{"formula": "LaGaOSe2", "sg": "Pca21", "case": "neutral O vacancy, 40-atom cell", "xc": "r²SCAN", "average outward relaxation of the first-neighbor shell around the defect [Å]": 0.204, "maximum host-atom displacement [Å]": 0.636}
{"formula": "Sc6As2Te3Se", "sg": "C2/m", "case": "neutral Sc vacancy (next to 2 As, 1 Se and 3 Te), 36-atom cell", "xc": "r²SCAN", "average outward relaxation of the first-neighbor shell around the defect [Å]": 0.011, "maximum host-atom displacement [Å]": 0.070}
{"formula": "FrCuCl3", "sg": "C2/c", "case": "neutral Cl-site vacancy (VCl) (5-fold site), periodic cell with 30 atoms", "xc": "r²SCAN", "average outward relaxation of the first-neighbor shell around the defect [Å]": 0.309, "maximum host-atom displacement [Å]": 0.446}
{"formula": "In5Al2Sb7", "sg": "Imm2", "case": "neutral Sb-site vacancy (VSb) (site 2 of 4), periodic cell with 28 atoms", "xc": "r²SCAN", "average outward relaxation of the first-neighbor shell around the defect [Å]": -0.343, "maximum host-atom displacement [Å]": 0.675}
{"formula": "MgZn5S4Se2", "sg": "Cm", "case": "neutral Se on the Zn site (SeZn) (site 5 of 5), periodic cell with 24 atoms", "xc": "r²SCAN", "average outward relaxation of the first-neighbor shell around the defect [Å]": 0.175, "maximum host-atom displacement [Å]": 0.249}
{"formula": "ScAgTe2", "sg": "R3m", "case": "neutral Sc on the Ag site (ScAg), periodic cell with 28 atoms", "xc": "r²SCAN", "average outward relaxation of the first-neighbor shell around the defect [Å]": 0.009, "maximum host-atom displacement [Å]": 0.135}
{"formula": "FrNiBr3", "sg": "P6_3/mmc", "case": "neutral Fr-site vacancy (VFr), periodic cell with 30 atoms", "xc": "r²SCAN", "average outward relaxation of the first-neighbor shell around the defect [Å]": 0.025, "maximum host-atom displacement [Å]": 0.048}
{"formula": "ordered Zr0.25Ti0.75Si0.875Ge0.125", "sg": "Cm", "case": "neutral Si-site vacancy (VSi) (site 1 of 5), periodic cell with 32 atoms", "xc": "r²SCAN", "average outward relaxation of the first-neighbor shell around the defect [Å]": -0.002, "maximum host-atom displacement [Å]": 0.146}